formula; case; functional; remark; ⁷¹Ga quadrupolar coupling constant C_Q [MHz]; EFG tensor asymmetry
amorphous Ga2O3; Ga atom (bonded to 4 O at 1.81 to 1.94 Å), defect-free, quenched sample 7; DFT-r2SCAN; "such values missed their lab check; a learned potential made the glass"; 14.7; 0.27